Computed values

## the gas-phase reaction SbBr3 + H2O → SbBr2(OH) + HBr
CCSD(T)//PBE0-D3(BJ) results
remark: not checked against measurements
ΔrH(298 K): 51.5 kJ mol⁻¹

## gas-phase reaction SiH3(NH2) → SiH2 + NH3
CCSD(T)//PBE0-D3(BJ) results
remark: not checked against measurements
ΔrH(298 K): 266.9 kJ mol⁻¹

## gas-phase reaction SbEt3 + NH3 → SbEt2(NH2) + C2H6
ωB97M(2)//PBE0-D3(BJ) results
remark: not checked against measurements
ΔrH(298 K): -16.4 kJ mol⁻¹

## gas-phase reaction Al(CH3CH(CH2)CH3)2(MeCp) → Al(MeCp) + CH3CH(CH3)CH2CH2CH(CH3)CH3
PBE0-D3(BJ) results
remark: not checked against measurements
heat of reaction, ΔH, at 298 K: 35.8 kJ mol⁻¹
ΔS$_{rxn}$ (298 K, 1 bar): 165 J/(mol K)

## the gas-phase reaction HfI4 + NH3 → HfI3(NH2) + HI
ωB97M-V//PBE0-D3(BJ) results
remark: not checked against measurements
ΔrH(298 K): 52.9 kJ mol⁻¹
reaction free energy at 298 K and 1 bar: 39 kJ mol⁻¹
reaction free energy at 500 K and 1 bar: 28 kJ mol⁻¹
reaction free energy at 700 K and 1 bar: 16 kJ mol⁻¹

## gas-phase reaction (CH3)2NNH2 → CH3NNH2 + CH3
PBE0-D3(BJ) results
remark: not checked against measurements
heat of reaction, ΔH, at 298 K: 253.9 kJ mol⁻¹
ΔS$_{rxn}$ (298 K, 1 bar): 174 J/(mol K)

## gas-phase reaction Cu(acac)2 → Cu(acac)(CH3) + CH3C(O)CHCO, acac: acetylacetonate
r²SCAN+rVV10//PBE0-D3(BJ) results
remark: not checked against measurements
heat of reaction, ΔH, at 298 K: 262.2 kJ mol⁻¹

## gas-phase reaction V(NEtMe)4 + HF → VF(NEtMe)3 + HNEtMe
r²SCAN-D4//PBE0-D3(BJ) results
remark: not checked against measurements
ΔrH(298 K): -85.1 kJ mol⁻¹

## addition reaction WO$_2$Cl$_2$ + NH$_3$ → W(NH$_2$O)(OH)Cl$_2$ in the gas phase
ωB97M-V//ωB97X-D3(BJ) results
remark: not checked against measurements; strong spin-orbit coupling is left out
reaction enthalpy ΔH$_r$ (298 K): 253.4 kJ mol⁻¹
Gibbs free energy change for the reaction at 100 °C and 1 bar: 301.7 kJ mol⁻¹
Gibbs free energy change for the reaction at 200 °C and 1 bar: 315.0 kJ mol⁻¹
Gibbs free energy change for the reaction at 300 °C and 1 bar: 328.2 kJ mol⁻¹
Gibbs free energy change for the reaction at 400 °C and 1 bar: 341.2 kJ mol⁻¹

## gas-phase reaction Hf(N(CH3)2)4 → Hf(N(CH3)2)3(CH3N) + CH3
ωB97M-V//PBE0-D3(BJ) results
remark: not checked against measurements
heat of reaction, ΔH, at 298 K: 348.3 kJ mol⁻¹

## the gas-phase silylation TaCl5 + Si2H6 → Ta(SiH3)Cl4 + SiH3Cl
PW6B95-D3(BJ)//ωB97X-D3(BJ) results
remark: not checked against measurements
reaction enthalpy ΔH$_r$ (298 K): 31.9 kJ mol⁻¹

## addition reaction WO$_2$Cl$_2$ + HI → WO(OH)Cl$_2$I in the gas phase
PW6B95-D3(BJ)//ωB97X-D3(BJ) results
remark: not checked against measurements
reaction enthalpy ΔH$_r$ (298 K): -33.4 kJ mol⁻¹